Computed values

pyrochlore Sc2Si2O7 in Fd-3m (-2% biaxial strain in the (111) plane) was studied in r2SCAN, where its lowest optical phonon at the zone centre (negative if imaginary) equals -40.94 cm⁻¹, its mean electronic relative permittivity equals 4.091, its long-wavelength refractive index (mean over directions) equals 2.023 and its birefringence (extraordinary less ordinary index) equals 0.003. Measurements on unstrained Sc2Si2O7 (thortveitite, C2/m) find a refractive index of 1.793 (single crystal, at 589 nm, middle principal value).
In1 N3 Sc2 in Immm (+0.8% equibiaxial strain in (010)) was studied in r2SCAN, where its volume equals 12 Å³/atom.
Within GFN1-xTB (tight binding), Mg1 Pb3 Se2 Te2 in R3m (remark: without LO-TO splitting) is found to have a highest zone-center phonon frequency of 222 cm-1.
Within HSE06, F5 Fr2 Rh1 in P4/mmm (-2% equibiaxial strain in (001)) is found to have a net magnetic moment of 0.0 μB/atom.
Hf1 N6 Nb2 Ti3 in P312 was studied in PBEsol, where its volume equals 10 Å³/atom.
Mn3 Mo1 in Immm (-1.6% equibiaxial strain in (001)) was studied in optB86b-vdW, where its density of states within about 0.2 eV of the Fermi level equals 1.457 states/eV per atom, its mean Fermi velocity equals 2.367 10⁵ m/s, its spin polarisation near the Fermi level equals 46.46 % and its largest spin moment on one atom equals 1.459 μB.
Within r2SCAN+D3(BJ), S in C2221 is found to have a lowest optical phonon at the zone centre (negative if imaginary) of 75.45 cm⁻¹.
Within rVV10, Br1 Cl2 In1 in C2/m (+3% shear, axes [010] and [001]) is found to have an energy relative to the unstrained cell of 0.725 meV/atom and a shear stress of 0.272 GPa.
Within SevenNet-l3i5 (machine-learned potential), Bi1 Co1 K3 Mg1 O6 in C2 is found to have a volume of 14 Å³/atom.
Within LAK, rock-salt barium telluride (+3% equibiaxial strain in (110)) is found to have a lowest optical phonon at the zone centre (negative if imaginary) of 70.26 cm⁻¹.
Within HSE06, TiSiTa2C4 in P2/m is found to have a formation energy of -0.3 eV/atom.
Within r2SCAN+rVV10, Mn1 O6 Pd3 in Cmmm is found to have a volume of 11 Å³/atom.